DFT results

MACE-MPA-0 (machine-learned potential) gives CaZrPI (R3m, #160) an energy of formation of -1.10 eV per atom. vdW-DF-cx gives MgCdZn$_2$O$_4$ (Cmmm, #65) (remark: doubtful: it includes the strain energy of another functional's geometry) an energy of formation of -1.77 eV per atom. HSE06+D3(BJ) predicts that TiTa$_2$VS$_8$ (P2/m, #10) (remark: doubtful: it includes the strain energy of another functional's geometry) has an energy of formation of -1.34 eV per atom. LAK gives Sr2BO3Br (P321) an energy of formation of -2.87 eV per atom.